Simulation summary

## Ca<sub>3</sub>CdF<sub>8</sub> [Cmmm, #65], [001] axis strained by -3%, remaining dimensions unchanged
SevenNet-l3i5 (machine-learned potential) results
energy relative to the unstrained cell: 5.141 meV/atom
uniaxial stress, positive in tension: -4.033 GPa

## TaAs (tantalum monoarsenide) [I4<sub>1</sub>md, #109], +0.8% biaxial strain parallel to (001)
DFT (PBEsol) results
strain normal to the (001) plane: -0.862 %

## Ba3HfTi2O9 [P4mm], -1% uniaxial strain along [001]
r2SCAN+rVV10 results
remark: doubtful
volume: 13.2 Å³/atom

## Sr<sub>2</sub>HfMnO<sub>6</sub> [P4/mmm, #123], uniaxial strain ∥ [100]: +3%
DFT (PBEsol) results
remark: not the ground state
lattice constant c: 7.754 Å
density: 6.632 g/cm³
mean distance to the nearest neighbour: 2.090 Å
shortest distance from O to its first shell of neighbours: 1.825 Å
longest distance from O to its first shell of neighbours: 2.054 Å
mean transverse strain: -0.531 %

## Cd3ZnSe4 [R-3m]
WC results
remark: doubtful: it includes the strain energy of another functional's geometry
energy of formation: -0.46 eV/atom

## W2SSe3, sheet, +2% uniaxial strain in its plane, at right angles to a shortest lattice vector
GFN1-xTB (tight binding) results
mean electron mass: 0.44 m_e

## Sn<sub>2</sub>PtS<sub>3</sub>Se<sub>3</sub> [Cm, #8], +0.8% biaxial strain parallel to (001)
HSE06@PBE results
calculated smallest direct gap: 1.804 eV

## Cd<sub>5</sub>S<sub>2</sub>Se<sub>2</sub>Te [Imm2, #44]
GLLB-SC results
mean electron mass: 0.11 m_e

## TaNb<sub>7</sub>N<sub>8</sub> [P2/m, #10]
MACE-MPA-0 (machine-learned potential) results
remark: without LO-TO splitting
top optical phonon: 574 cm-1

## ZrSnO4 [P-3m1], +1.5% biaxial strain in the (0001) plane
SCAN results
calculated band gap: 2.35 eV

## TaMoS<sub>2</sub>Se<sub>2</sub> [P-6m2, #187], +3% (0001) biaxial strain, out-of-plane dimension fixed
PBE+D3(BJ) results
energy relative to the unstrained cell: 23.79 meV/atom
mean in-plane stress, positive in tension: 6.503 GPa

## Co<sub>6</sub>PtNi [P4/mmm, #123]
SevenNet-0 (machine-learned potential) results
energy of formation: -0.01 eV/atom

## Zr<sub>2</sub>CN [P4/mmm, #123], +3% biaxial strain parallel to (100)
DFT (PBE) results
remark: without LO-TO splitting
top optical phonon: 485 cm-1

## epsilon-FeSi-type nickel monosilicide, uniaxial strain ∥ [001]: -1%
DFT (PBEsol) results
density of states within about 0.2 eV of the Fermi level: 0.330 states/eV per atom
energy relative to the unstrained cell: 0.327 meV/atom
uniaxial stress, positive in tension: -0.973 GPa

## BaAl<sub>2</sub>SnO<sub>6</sub> [P4/mmm, #123]
r2SCAN meta-GGA results
remark: doubtful
density of states within about 0.2 eV of the Fermi level: 0.089 states/eV per atom

## NiCu<sub>2</sub> [Fm-3m, #225]
LAK results
remark: doubtful: differences from other cells or methods may come from unequal k-meshes, smearings or other settings
lowest optical phonon at the zone centre (negative if imaginary): 205.7 cm⁻¹

## LuInN<sub>2</sub> [P4/mmm, #123], lattice parameters set to LaInN<sub>2</sub> values
r2SCAN meta-GGA results
mean distance to the nearest neighbour: 2.489 Å
mean distance from the Lu site to its 6 nearest neighbours: 2.521 Å

## Li4ZrS3O [Cmc21], +1.6% uniaxial strain along [100]
PET-MAD-S 1.6 (machine-learned potential) results
volume: 17.7 Å³/atom

## pyrite-type PtP2 [Pa-3]
r2SCAN meta-GGA results
shear modulus (Hill average): 132.0 GPa
Young's modulus (Hill average): 322.4 GPa
elastic constant C11: 438.4 GPa
elastic constant C12: 70.37 GPa
elastic constant C44: 105.4 GPa

## NaCrS2 [P-3m1]
CHGNet 0.3.0 (machine-learned potential) results
elastic constant C11: 67.91 GPa
elastic constant C12: 30.65 GPa
elastic constant C13: 24.61 GPa
elastic constant C33: 58.54 GPa
elastic constant C44: -1.47 GPa

## tetragonal PbTiO3 [P4mm], +1.6% biaxial strain in the (110) plane
GW (G0W0@PBE) results
calculated band gap: 3.57 eV

## CrMoN<sub>2</sub> [P6<sub>3</sub>/mmc, #194]
MACE-MPA-0 (machine-learned potential) results
energy of formation: -0.45 eV/atom

## RbSr<sub>3</sub>AsSe<sub>2</sub> [P4/mmm, #123]
vdW-DF-cx results
remark: without LO-TO splitting
top optical phonon: 190 cm-1

## CsSnBr<sub>3</sub> (caesium tin bromide) [Pm-3m, #221], lattice parameters set to CsSnI<sub>3</sub> values
DFT-LDA results
Poisson's ratio (Hill average): 0.260
longitudinal speed of sound in a polycrystal: 2.406 km/s
transverse speed of sound in a polycrystal: 1.369 km/s
elastic Debye temperature: 128.7 K